First-principles data

SbOCl [P4/nmm, No. 129]
functional: r²SCAN+D4
magnetic moment: 0.0 μB per atom

AlGeSe [R-3m, No. 166]
functional: r²SCAN+D4
magnetic moment: 0.0 μB per atom

Ga-doped 3C-SiC (10^17 cm⁻³) grown at 1425 °C with an anion share of 0.8
functional: VASP (PBEsol)
log₁₀ of the valence-band hole concentration in cm⁻³: 16.95
log₁₀(compensating charge density/cm⁻³): 13.29
log10 concentration at the solubility limit (at./cm³): 17.58
supersaturation expressed as a chemical potential difference: -0.196 eV

Hf2InN [P63/mmc, No. 194]
functional: r²SCAN
calculated VBM–CBM gap: 0.0 eV

CuAlO2, doped with 10^17.5 cm⁻³ Mg, grown at 1100 °C with anion share 1 and copper share 1
functional: our DFT code (r²SCAN)
remark: in holes, at the solubility limit
log10 of the maximum achievable doping in cm⁻³: 20.69

AcInGe [Imma]
functional: r²SCAN
mass density: 7.94 g cm⁻³
E_coh: 3.95 eV/atom
N(EF): 0.289 per eV per atom

NaLaTe2 [R-3m, No. 166], H interstitial (H_i)
functional: r²SCAN, against HSE06's band edges
donor depth below Ec: 1.12 eV
acceptor ionization energy ΔEA from the valence band edge: 0.96 eV
depth ΔE of the deepest defect level from the closer of Ec and Ev: 0.96 eV

CaSnO3 [Pnma, No. 62], start: r²SCAN
functional: G0W0@r²SCAN
lowest direct Eg^QP (G0W0 from r2SCAN): 4.87 eV
G₀W₀/r²SCAN gap difference Eg(direct) − Eg(fundamental): 0.11 eV

Ca2Pt [Pnnm, No. 58]
functional: GGA-PBE
calculated VBM–CBM gap: 0.0 eV

−2%-strained SiC with one Ge atom knocked off its site
functional: GGA-PBEsol
relaxation volume ΔV per pair: 12.1 Å3

La3ThPO5 [P3m1]
functional: r²SCAN
E_f: -3.4 eV/atom

SiGeO4 cancrinite framework with 12 CF2 units in bridging positions
functional: r²SCAN-D4
bulk modulus B: 40.0 GPa
mass density: 2.64 g cm⁻³

Zn3(PO4)2 [P-1]
functional: GGA-PBEsol
magnetic moment: 0.0 μB per atom

ilmenite-type NaNbO3 [R-3]
functional: evGW0
calculated VBM–CBM gap: 6.7 eV
experimental value: NaNbO3 (Pbcm): band gap = 3.28 eV (approximate)

Hf3Si7 [Cmcm, No. 63]
functional: r²SCAN
magnetic moment: 0.0 μB per atom

Σ5(210) Cu bicrystal with S at the boundary
functional: GGA-PBE
W_sep: 1.76 J m⁻²
ΔE_seg: -1.15 eV per solute
segregation energy of the most weakly bound solute: -1.15 eV
grain boundary expansion: 0.791 angstrom

ErScIr2Ga4 [Amm2, No. 38], (001) surface plane
functional: PET-MAD, on structures that it relaxed and DFT didn't
remark: on the Sc side of (001), nearest to Ir and Sc
E_ads(dissociated CH4, adjacent fragments, MLIP//MLIP): -0.08 eV

Ba2Cu2O3 [C2/m, No. 12]
functional: r²SCAN
ε∞: 4.21
lowest Γ-point optical vibrational wavenumber: 54 cm-1
frequency of the highest optical mode at the Γ point (LO–TO splitting included): 802 cm-1

LiTiBi [P4/nmm, No. 129]
functional: r²SCAN+rVV10
E_f: -0.4 eV/atom

²H at 180 °C and +0.8 GPa in Pd with 1000 vacancies per million lattice sites
functional: GGA-PBE
remark: positive pressure is hydrostatic tension
migration energy: 0.213 eV
trap binding energy: 0.154 eV

Pt2HgIn [P4/mmm, No. 123]
functional: GGA-PBE
average volume per atom: 18 Å3/atom

ZrHg [P4/mmm, No. 123], (101) surface plane
functional: r²SCAN+rVV10
γ_surf: 1.6 J m⁻²

ZrS2Cl2 [P21/c, No. 14]
functional: HSE06+D3
calculated lowest direct bandgap: 2.50 eV
mass density: 3.16 g cm⁻³

AsSeI [P63mc]
functional: vdW-DF3-opt2
E_f: -0.2 eV/atom

CsPt2 [Fd-3m, No. 227]
functional: GGA-PBE
calculated VBM–CBM gap: 0.0 eV

negatively charged NV center in cubic SiC strained by (0%, 0%, +1%) with ¹³C and ²⁹Si abundances of 0.8% and 7%
functional: VASP (PBE) and PyCCE
¹³C isotropic hyperfine constant a at the C1 site: 40.8 MHz
mean number of nuclear memory spins per centre: 0.721
Ramsey coherence time T2*: 2.07 µs
T2,echo: 1.11 ms

CeAuSb [P63/mmc], (10-12) surface
functional: r²SCAN+rVV10
E_vac − EF: 3.6 eV

PdAl3 [Cmcm, No. 63]
functional: r²SCAN
E_f: -0.5 eV/atom

ZrO2: monoclinic ZrO2 with 1 Nb added, and 2 O and 1 Zr removed, in charge state +2, structure 4c793f
functional: our DFT code (PBEsol)
energy change from the start: -0.15 eV

Cu3PSe4 [Pmn21, No. 31]
functional: r²SCAN
E_f: -0.2 eV/atom

Ca3V2O8 [C2/m]
functional: r²SCAN
magnetic moment: 0.0 μB per atom

cubic Ag3PO4
functional: r²SCAN
magnetic moment: 0.0 μB per atom